crystal  system  functional  remark  result
thermal ALD, film: NiSi2, starting surface: NiSi2(111), Si-terminated, pulse sequence: NiCl2, SiH2Cl2  doses: 10 Pa for 2 s then 100 Pa for 10 s, with 5 s purges  a mean-field microkinetic model on RPBE//rev-vdW-DF2 (worse than guessing on published processes)  this model missed its lab check; growth from the precursor alone may be false; some by-products' volatility is assumed; saturation is unsure, as dense layers rebuild the surface; no growth of NiSi2; that may be false, as this functional puts deposition too far uphill  net areal density of Ni atoms added per cycle at 100 °C 0.00 atoms/nm²; net areal density of Si atoms added per cycle at 100 °C 0.00 atoms/nm²; net areal density of Ni atoms added per cycle at 400 °C 0.00 atoms/nm²; net areal density of Si atoms added per cycle at 400 °C 0.00 atoms/nm²
thermal atomic layer deposition of NiSi on the Ni/Si-terminated (111) surface of NiSi by sequential exposure to Ni(tmeda)Cl2 and Si3H8  doses: 10 Pa for 2 s then 100 Pa for 10 s, with 5 s purges, tmeda: tetramethylethylenediamine  a mean-field microkinetic model on optB88-vdW//rev-vdW-DF2 (worse than guessing on published processes)  this model missed its lab check; growth from the precursor alone may be false; the model has no sink for the precursor's carbon, so any that stays limits growth; some by-products' volatility is assumed; no growth of NiSi; that may be false, as this functional puts deposition too far uphill; not yet steady  net areal density of Ni atoms added per cycle at 100 °C 0.058 atoms/nm²; net areal density of Si atoms added per cycle at 100 °C 0.029 atoms/nm²
thermal atomic layer deposition of Ni2Si by sequential exposure to Ni(CO)4, Si2Cl6 and H2 on the Ni-terminated (100) surface of δ-Ni2Si (lattice parameters b < a < c)  doses: 10 Pa for 2 s then 100 Pa for 10 s then 100 Pa for 10 s, with 5 s purges  a mean-field microkinetic model on RPBE//rev-vdW-DF2 (worse than guessing on published processes)  this model missed its lab check; growth from the precursor alone may be false; the model has no sink for the precursor's carbon, so any that stays limits growth; unlimited, CVD-like growth from an endless supply of gas, off the film's composition, with solid C favoured  net areal density of Ni atoms added per cycle at 100 °C 70 atoms/nm²; net areal density of Si atoms added per cycle at 100 °C 0.00 atoms/nm²; net areal density of Ni atoms added per cycle at 200 °C 1900 atoms/nm²; net areal density of Si atoms added per cycle at 200 °C 0.00 atoms/nm²; net areal density of Ni atoms added per cycle at 300 °C 31000 atoms/nm²; net areal density of Si atoms added per cycle at 300 °C 0.00 atoms/nm²